[r2SCAN+U] Y2Mo2O7 (space group I41/a): highest magnetic moment on any atom = 1.15 μ_B, μ_0M_s = 0.34 T, E(lowest non-FM order) − E(FM) = 10 meV per magnetic atom
[hybrid DFT (HSE06)] Fe2SiO4 (space group I-42d): highest magnetic moment on any atom = 3.37 μ_B, μ_0M_s = 0.00 T, E(lowest non-FM order) − E(FM) = -22 meV per magnetic atom; vs experimental value: Fe2SiO4 (olivine, Pnma): ordered moment 3.9 μB (for Fe, Fe II site, neutron diffraction)
[DFT (r2SCAN)] Sc3Co3InGe2 (space group P-62m) (remark: the magnetic order is undecided): highest magnetic moment on any atom = 1.62 μ_B, μ_0M_s = 0.00 T, absolute value of the spin polarization at EF = 0.00 %, E(lowest non-FM order) − E(FM) = -40 meV per magnetic atom
[revTPSS] Mn2Ni6GaGe (space group R-3m): highest magnetic moment on any atom = 2.70 μ_B, μ_0M_s = 0.18 T, absolute value of the spin polarization at EF = 11 %